Computed values

1. 4H-SiC [P63mc], Cl on C's site next to interstitial F, 4H polytype, charge -1, spin 1/2, on the hexagonal site of C, about C1 symmetry, nucleus: Si with 4 C at 1.88 to 1.90 Å and 1 Si at 2.64 Å, 2.64 Å from the atom with the most spin: r2SCAN on HSE06 geometries net spin on the atom (in its Voronoi cell) 0.054 electrons
2. Fe diffusing along the Σ7 (321) grain boundary with symmetric tilt about [$\bar{1}$11] in face-centred cubic Al: r2SCAN meta-GGA (remark: this method missed its lab check) energy of the substitutional Fe above the most stable state of Fe there 0.32 eV, energy of the Fe interstitial or interstitialcy above the most stable state of Fe there 0.00 eV
3. a-InGaO (In:Ga = 1:2), Ga atom (bonded to 5 O; 3.68 Å from the defect) at an O vacancy (charge 0; the missing O was bonded to 1 In and 2 Ga; nearest metals Ga at 1.5 Å, In at 1.5 Å, Ga at 2.5 Å, Ga at 3.3 Å and In at 3.4 Å): LAK on r2SCAN geometries (remark: such values missed their lab check; a learned potential made the glass) quadrupole coupling C_Q of ⁷¹Ga 10.9 MHz
4. lone Si ad-atom on Nb(110): r2SCAN+rVV10 (remark: this method missed its lab check on barriers) hopping diffusion barrier in the easiest direction 0.525 eV
5. α-quartz O$_2$Si, Ge–S defect pair (GeSi–SO), charge -1, spin 1/2, about C1 symmetry, nucleus: S with 1 Si at 2.03 Å and 1 Ge at 2.39 Å, part of the defect, 2.39 Å from the atom with the most spin: HSE06 hybrid DFT (remark: a lower, rearranged state exists) quadrupole coupling eQVzz/h of ³³S 20.4 MHz, field-gradient asymmetry η 0.21, net spin on the atom (in its Voronoi cell) 0.306 electrons, net s spin on the atom (in its PAW sphere) 0.014 electrons, net p spin on the atom (in its PAW sphere) 0.194 electrons, net d spin on the atom (in its PAW sphere) 0.004 electrons
6. breaking of the Si-O bond in Si(OH)$_3$-OB(OH)$_3$⁻ (a model cluster for borosilicate glass) by H$_2$F$_3$⁻ in aqueous solution, 3 added explicit waters, c(etchant) = 1 mol/L, along the associative path: PBE0-D3(BJ)/SMD//B3LYP-D4 (remark: this method missed its lab check; continuum solvation is poor at so high a charge) Gibbs energy of the reactant complex relative to the separated reactants (25 °C) -7.0 kJ/mol, Gibbs energy of the first transition state relative to the separated reactants (Si-F forms, 25 °C) 46.2 kJ/mol, Gibbs energy of the first intermediate relative to the separated reactants (adduct, 25 °C) 39.9 kJ/mol, Gibbs energy of the second transition state relative to the separated reactants (H transfer, 25 °C) 37.7 kJ/mol, Gibbs energy of the second intermediate relative to the separated reactants (adduct, 25 °C) 21.0 kJ/mol, Gibbs energy of the third transition state relative to the separated reactants (Si-O breaks, 25 °C) 24.8 kJ/mol
7. oxygen vacancy (V_O) close to the interface of arsenic-terminated GaAs(001) with Al$_2$O$_3$, 5.9 Å into amorphous Al$_2$O$_3$ from interface 1, the upper As-terminated GaAs(001) face against Al$_2$O$_3$, site bonded to 3 Al: TASK (remark: one site in one model; one charge is only metastable; includes a wider rearrangement of the stack; not converged with the cell's size; a lower structure may be missing; the same calculation in HSE06 missed its lab check) transition level above valence band of GaAs (+2/0) -0.76 eV
8. added Ni atom in a-GeS$_2$, cell average, taking the minimum-energy configuration from each cell: r2SCAN meta-GGA (remark: not checked against measurements; a learned potential made the glass; the guest binds to a flaw of the glass in some cells) transition level above valence band (0/-1) 1.23 eV
9. short-circuited Ir(111)/Pca2_1-Hf$_{0.5}$Zr$_{0.5}$O$_2$(001)/Ir(111) heterostructure, 8 cation layers, ordered cation arrangement, fcc iridium pseudomorphic to the film, single ferroelectric domain, abrupt junctions, P relative to centrosymmetric cubic fluorite: LDA on r2SCAN+rVV10 geometries (remark: the same calculation in r2SCAN+rVV10 missed its lab check; the electrode is strained by up to 6.7%; includes any change in the interface's bonding) change in the electron barrier on polarization switching (pointing away from the electrode minus toward it) -0.43 eV
10. β-Si3N4 [P63/m], Zn on Si's site, charge -2: PBEsol (partly with r2SCAN force constants) + T-matrix (remark: not checked against measurements; the defect's scattering is probably a little low; a charged defect's resonance can depend on the cell's size; this method makes the pure crystal's conductivity far too high) lowest resonant phonon-scattering frequency (sharp or broad, from the scattering phase shifts) 4.3 THz
11. α-Ga$_2$O$_3$ (R-3c) with In/(In+Ga) = 6.25% (2.6×10²¹ cm⁻³), without spin-orbit coupling, periodic arrangement of neutral dopant atoms, undoped bulk r2SCAN cell dimensions: LAK on r2SCAN geometries (remark: not checked against measurements) theoretical band gap of the undoped host 3.833 eV, theoretical gap between the doped cell's filled and empty bands (at the sampled k-points) 3.837 eV
12. the reaction Ru(EtCp)2(g) + Al(C2H5)3(g) → RuAl(s) + 11/6 EtCpH(g) + 7/2 C2H4(g) + 1/6 CH4(g), EtCpH: 1-ethylcyclopentadiene: optB88-vdW//rev-vdW-DF2 (remark: this method missed its lab check, putting depositions too far uphill) electronic reaction energy 1.48 eV, reaction free energy with each gas at 1 bar (200 °C) -1.29 eV, reaction free energy with each gas at 1 bar (300 °C) -1.81 eV, reaction free energy with each gas at 1 bar (400 °C) -2.33 eV
13. bare Rh(111), band of the symmetric C-H stretch of CH3 bonded to Si (3 modes per cell) at the reacting site after the step SiMe3(NMe2) → SiMe3* + NMe2*, 1.0 nm² cell: rev-vdW-DF2 (remark: such values missed their lab check in r2SCAN+rVV10; the product may have lower forms) harmonic wavenumber (intensity-weighted mean) 2899 cm-1
14. an O vacancy near the interface of Al2O3 on Si(001), 5.3 Å into the amorphous Al2O3 from interface 2, the lower (001) face of Si against Al2O3, at a site bonded to 3 Al: HSE06 hybrid DFT (remark: one site in one model) net spin moment (charge state 0) 0.00 μB, shortest distance across the vacancy, Al-Al (charge state 0) 3.11 Å
15. Si-N bond scission by aqueous HF in Si(OH)$_3$-NH$_2$ (a model cluster for Si3N4), 2 added explicit waters, c(etchant) = 1 mol/L, along the associative path: LC-ωPBE-D3(BJ)/SMD//B3LYP-D4 (remark: this method missed its lab check; the change with temperature is unreliable; ωB97M-V's Si-N barriers are far below those from measured etch rates) log10 of the Eyring rate per bond in s⁻¹ (80 °C, 1 mol/L of etchant) 8.2
16. bare a-Al$_2$O$_3$, etch step COF2(g) → COF (on 1 Al and 1 O) + F (on 1 Al), with the surface's O-Al parted (COF2 breaking its C-F bond), 1.11 nm² supercell: RPBE//r2SCAN+rVV10 (remark: not checked against measurements; one patch of a glass that a learned potential made; the path starts from an adduct; the saddle covers only a later part of the step; the saddle covers only part of the step) reverse barrier 0.21 eV